DFT results

| compound | symmetry | system | method | remark | result |
|---|---|---|---|---|---|
| Ir2Rh | Immm | (001) surface, 8.1 Å film | optB86b-vdW | - | average DOS within approximately ±0.2 eV of the Fermi level 1.382 states/eV per atom |
| PtAu$_2$Zn | P4mm, tetragonal | - | PET-OMAD-S (machine-learned potential) | - | G$_{Hill}$ 30.33 GPa; Hill Young's modulus E$_H$ 85.85 GPa; C$_{11}$ 217.6 GPa; C$_{12}$ 135.5 GPa; C$_{13}$ 160.4 GPa; C$_{33}$ 178.0 GPa |
| fcc palladium | - | Sb$_{\mathrm{Pd}}$, 1 in 27 | r2SCAN-L | doubtful: it includes the strain energy of another functional's geometry | energy of substitution -1.87 eV |
| Sc4TiN5 | I4/mmm | (110) surface, 4.4 Å film | r²SCAN | - | average nearest-neighbor distance 2.100 Å; distance between the top and bottom atomic planes of the slab 2.179 Å; min. internuclear distance 1.959 Å |